{"formula": "CeZnAsN", "sg": "P4/nmm", "case": "(103) surface", "xc": "r2SCAN+rVV10", "remark": "may be polar", "surface energy [J m⁻²]": 1.1}